Simulation summary

[PBE] TiPtPd2Si4 (Pm): DOS within ~0.2 eV of EF = 0.546 states/eV per atom
[PBE] CdS (P63mc, hexagonal): E_f = -0.66 eV per atom [experimental value: CdS (ZnS type): formation enthalpy = -162 kJ/mol]